compound, system, theory, largest displacement in the slab (as the HCl comes clear) [Å]
"rearranged form of bare monoclinic HfO2(001), then modified (added HCl: 8.5 per nm²)", "recoil ejection of HCl from the surface, non-covalently held HCl with Cl on top, kicked as one body along the outward normal with 0.1816 eV, 1.06 nm² cell, 0 K, one trajectory", r2SCAN molecular dynamics, 0.10